Simulation summary

| Formula | Space group | Case | Functional | Vacuum work function [eV] |
|---|---|---|---|---|
| Al6Co5 | Immm | (123) surface, nonmagnetic calculation | PBEsol | 4.82 |
| Al12Fe7 | P-1 | (1-11) surface | r2SCAN | 4.30 |
| Cu3Ca2Ge5 | Ibam | (021) surface | r2SCAN | 4.03 |
| Cu5Ge2Se7 | C2 | (102) surface | r2SCAN | 5.27 |
| SnCoMn2 | Imm2 | (100) surface | r2SCAN | 3.90 |
| AgLa4Te3 | P2/c | (10-1) surface | r2SCAN+rVV10 | 2.95 |
| Ni3Sc2Ge5 | Cmc2_1 | (010) surface, nonmagnetic calculation | r2SCAN | 4.29 |
| Au2CaSi | Pnma | (201) surface | r2SCAN | 3.77 |